Computed values

Task: estimate the EAM (force field) result for Pt3Au2Ag (space group Amm2).
Answer: bulk elastic modulus 207 GPa

Task: estimate the PET-OMat-S (machine-learned potential) result for YZrRu2Cu2 (space group P3m1, No. 156).
Answer: bulk elastic modulus 129 GPa